compound & symmetry & system & method & remark & result \\
\hline
otherwise H-covered Si(110) & - & reaction GeCl2(g) → GeCl2* (addition to dangling bonds; the Ge atom bridges the two sites) at two bonded surface atoms (bare Si and bare Si), 1.25 nm² cell & rev-vdW-DF2//r²SCAN+rVV10 & not checked against measurements; one of the step's bonds has already formed & adsorption energy before reaction (negative if bound) -0.88 eV \\
single missing O atom in a stack of amorphous SiO$_{2}$ between two TaN(001) electrodes with 4.0 further O atoms per nm² & - & interface 2, 2.0 Å from the electrode's outermost plane, site bonded to 1 Si and 1 Ta, 8.0×10¹³ /cm² & GGA-PBEsol & one site in one model; only its sign was checked against measurements & shift of the electron barrier (positive if the effective work function rises) 0.13 eV \\
2H-WS2 & P63/mmc & Li on W's site & r²SCAN+rVV10 with HSE06 band edges & - & transition level above valence band (0/-1) 0.32 eV; transition level below conduction band (0/-1) 1.26 eV; transition level above valence band (-1/-2) 1.01 eV; transition level below conduction band (-1/-2) 0.57 eV \\
Mo(110), with half a layer of O in threefold hollows (2×1) & - & C atom (in C2H6N; bonded to 3 H and N; one of 2 alike) of reacted ZrCp(NMe2)3 (split into C9H17N2Zr (on Mo and O) and C2H6N (on Mo)), coverage 0.89 per nm² & r²SCAN+rVV10 & other products may be lower & shortest bond length C-H 1.09 Å; longest bond length C-H 1.10 Å; bond length C-N 1.47 Å; height above the adsorbate-free surface's top heavy atom 1.7 Å \\
clean TiN(100) & - & (tert-butyl)(dimethylamino)dimethylsilane adsorbed, slab cell with a surface area of 1.16 nm² & transition-state theory on r²SCAN+rVV10 & not checked against measurements & Arrhenius activation energy of molecular desorption (250 °C) 0.99 eV; log10 of the prefactor of molecular desorption in s⁻¹ (250 °C) 19.6; log10 of the rate constant of molecular desorption in s⁻¹ (150 °C) 7.8; log10 of the rate constant of molecular desorption in s⁻¹ (250 °C) 10.1; log10 of the rate constant of molecular desorption in s⁻¹ (350 °C) 11.6; log10 of the rate constant of molecular desorption in s⁻¹ (450 °C) 12.7 \\
BO on Al-terminated RuAl(100) & - & - & rev-vdW-DF2 & this method missed its lab check & formation energy (against BH3(g), H2O(g) and H2(g)) -1.89 eV \\
clean (010)-oriented NiSi surface (Pnma convention, b shorter than a and c) & - & C atom (bonded to 3 H and Al, and to Ni of the surface) of intact adsorbed AlMe2Cl, coverage 0.89 × 10¹⁴ cm⁻² & r²SCAN+rVV10 & the thin slab distorts; the surface is metastable, as it has a lower form; at best metastable, as a reacted form is lower & shortest bond length C-H 1.09 Å; longest bond length C-H 1.10 Å; bond length C-Al 2.04 Å; bond length C-Ni (to the surface) 2.23 Å; height above the adsorbate-free surface's top heavy atom 2.4 Å \\
one Ne atom on free-standing monolayer h-BN with a triangular nine-atom hole (six B and three N) whose 9 rim atoms each carry one H & - & - & r²SCAN+rVV10 & r2SCAN+rVV10 missed its lab check on the few such cases measured; only a gas that has settled in a well meets a barrier & energy relative to the free gas (at the transition state for passing through) -0.038 eV \\
amorphous 1:1:2 indium-gallium-zinc oxide & - & O atom (bonded to 2 In and 2 Zn; 3.97 Å from the defect) at interstitial H (charge +1; as a hydroxyl; nearest metals Zn at 2.2 Å, Zn at 2.5 Å, In at 2.6 Å, In at 2.8 Å and In at 2.8 Å) & r²SCAN & such values missed their lab check; a learned potential made the glass; the sign means little, as η is near 1 & quadrupole coupling C_Q of ¹⁷O 1.28 MHz; field-gradient asymmetry η 0.98 \\
C & Fd$\bar{3}$m & isotropic in-plane tensile strain, (111) orientation, out-of-plane lattice spacing optimized & HSE06 on r²SCAN geometries & on a coarse k-mesh that may miss the band edges & band gap (at r2SCAN's highest stress) 2.35 eV \\
[Zn(C$_{2}$H$_{6}$O$_{2}$)(H$_{2}$O)$_{4}$]2+ cation in aqueous media & - & octahedral, singlet, ligand bound by 2 alcohol OH, protonated at coordinated alcohol O ×2; ligand, in any protonation state: ethylene glycol & ωB97M-V/SMD//B3LYP-D4 with no outer waters & - & HOMO energy -11.343 eV; LUMO energy (may be a diffuse state) 0.324 eV; continuum solvation energy -865.2 kJ/mol; dipole moment (about the center of mass) 5.24 D \\
Pt$_{5}$P$_{2}$ & C2/c & relaxed using the r2SCAN functional, b the shortest axis and a the longest & HSE06 + Boltzmann transport with a constant mean free path & the same calculation in r2SCAN missed its lab check; a component's sign depends on the scattering that is assumed & ordinary weak-field Hall coefficient at 295 K (negative if electron-like) (averaged over directions) -0.302 ×10⁻¹⁰ m³/C \\
SiCl$_{2}$N(CH$_{3}$)$_{2}$(a) → SiClN(CH$_{3}$)$_{2}$(a) + Cl(a) on the Si-terminated (111) face of TiSi$_{2}$, Strukturbericht C54 & - & - & harmonic transition-state theory on rev-vdW-DF2 & this method missed its lab check on barriers & log10 of the forward rate constant in s⁻¹ (200 °C) 5.9; log10 of the forward rate constant in s⁻¹ (300 °C) 7.0; log10 of the forward rate constant in s⁻¹ (400 °C) 7.8; log10 of the backward rate constant in s⁻¹ (300 °C, per site at unit coverages) 9.5 \\
the bcc W(110) / 7 atomic planes of bcc Ta(110) / bcc W(110) junction & - & listed from the bottom up, strained by up to 2.7%, close-packed rows parallel & PBEsol + spin-orbit coupling + Landauer transport & the same calculation in r2SCAN missed its lab check on sharp joins of pure metals; an idealized interface & specific resistance 1.43 fΩ m²; mean electron reflection probability 50.2 %; Landauer conductance per area 0.3515 ×10¹⁵ S/m² \\
bare CoSi2(111), ending in a Si-Co-Si trilayer & - & Cl atom (in CH3AlCl; bonded to Al, and to Si of the surface) of reacted AlMe2Cl (split into CH3AlCl (on Co and Si) and CH3 (on Si)), coverage 0.91 per nm² & PBEsol ΔSCF on r²SCAN+rVV10 geometries & its lab check passed, but had no case like this; other products may be lower & core-level Cl 2p3/2 binding energy (from the Fermi level, calibrated to one measured line) 199.12 eV \\
monoclinic HfO$_{2}$ & - & interstitial B, total magnetization (μB): 0 for q = +3, 1 for q = +2, metastable minimum for q = +2 & HISS & one charge is never the lowest (negative U) & mass-weighted displacement ΔQ between the charge states (+3/+2) 3.04 amu^½ Å; largest displacement of an atom between the charge states (+3/+2) 0.15 Å \\